With transition-state theory on optB88-vdW//r²SCAN+rVV10, we obtain for the reaction O-H* + RuCpEt(CO)2 → O-RuEt(CO)2* + CpH (RuCpEt(CO)2 = dicarbonyl(cyclopentadienyl)(ethyl)ruthenium) on amorphous HfO2 with 6.7 OH per nm² (1.19 nm² cell, gas at 10 Pa) (remark: not checked against measurements; one patch of a glass that a learned potential made) an Arrhenius activation energy for desorption of the gaseous product at 250 °C of 0.58 eV and a log10[k_des(product) (s⁻¹)] at 250 °C of 11.7. With rev-vdW-DF2, we obtain for the reaction Mo((CH3)3CN)2(N(CH3)2)2* + O* → Mo((CH3)3CN)2(CH3NCH2)(N(CH3)2)* + OH* on Mo(110) precovered with 4.6 O per nm² (cell cross-section 1.75 nm^2) a C-H separation at the saddle point for the dissociating bond of 1.51 Å, a H–O distance in the transition state, forming bond of 1.21 Å, a magnitude of the imaginary frequency at the transition state in the rigid-slab approximation of 1342 1/cm, a total net Bader charge of the adsorbed species in the TS geometry of -2.34 e and a ZPVE correction to the forward barrier height of -0.16 eV.